First-principles data

crystal, symmetry, case, theory, remark, result
reaction [Pd(H2O)4]²⁺ + NH2OH ⇌ [Pd(NH2OH)(H2O)3]²⁺ + H2O in aqueous solution, -, "ligand, in any protonation state: hydroxylamine", PBE0-D3(BJ)/SMD//B3LYP-D4 with no outer waters, the same calculation in ωB97M-V/SMD missed its lab check; the method's mean absolute error on like measurements is 8.8 log units, log₁₀ K_bind (25 °C) 13.5
zinc indium gallium oxide (ZnInGaO4), No. 160, "Y_Ga, ordered approximant, zero net defect charge", DFT (r2SCAN), -, off-centre shift of yttrium relative to the lattice site 0.05 angstrom
C2H4_ads on iridium (111), -, -, rev-vdW-DF2, -, shortest C–Ir bond length between adsorbate and surface 2.15 angstrom; d_C–H of the adsorbed species 1.10 angstrom; C–C bond length in the adsorbate 1.50 angstrom
a-GaZnO (Ga:Zn = 1:5), -, "Zn atom (bonded to 4 O; 3.81 Å from the defect) at an O vacancy holding one H (charge +1; as H on metal; the missing O was bonded to 4 Zn; nearest metals Zn at 1.8 Å, Zn at 1.9 Å, Zn at 1.9 Å, Zn at 2.7 Å and Ga at 3.8 Å)", LAK on r2SCAN geometries, such values missed their lab check; a learned potential made the glass, ⁶⁷Zn NQCC (C_Q) -33.6 MHz
wurtzite AlN doped with Be on 6.25% of cation sites and charge-compensated by vacancies on 2.08% of the N sites, -, "zero stress, single Al45Be3N47 SQS, lowest-energy unconstrained switching path found, 48 f.u. reversed", HSE06 on r2SCAN+rVV10 geometries, not checked against measurements, activation barrier for ferroelectric switching 77.6 meV per formula unit
clean C54 TiSi2(001) surface, -, "surface Si atom (bonded to 2 Si and 4 Ti, and to Zr of the adsorbate; 0.1 Å below the adsorbate-free surface's top heavy atom; one of 2 alike) beside intact adsorbed ZrCl4, adsorbed at a surface density of 0.64 × 10¹⁴ per cm²", r2SCAN+rVV10, "the thin slab distorts; the surface is metastable, as it has a lower form; partly dissociated, with a bond stretched by over 18%", shortest Si–Si bond 2.43 angstrom; max. Si-Si bond distance 2.62 angstrom; minimum Si–Ti bond length 2.53 angstrom; longest Si–Ti bond length 2.79 angstrom; interatomic distance of the Si-Zr bond (substrate to adsorbate) 2.58 angstrom
m-HfO2, -, "(C_O–H_i) defect complex, charge +3, at a 3-fold site of O, C1 symmetry, local vibrational mode: the 2nd highest of 5, a bend or wag of H across its bond to C", DFT (r2SCAN), -, kinetic energy distribution (KED) fraction for the H atom in the defect 0.92; fraction of the mode's kinetic energy on one O atom 1.43 Å from the defect C atom 0.04; kinetic energy distribution (KED) fraction for the C atom in the defect 0.04
bare Ru(0001), -, "reaction BuCN → C5H8N* + H* (by C-H scission; BuCN = pentanenitrile), 1.01 nm² cell", rev-vdW-DF2//r2SCAN+rVV10, not checked against measurements, ΔEr for forming the adsorbed products from the non-interacting reactants -1.96 eV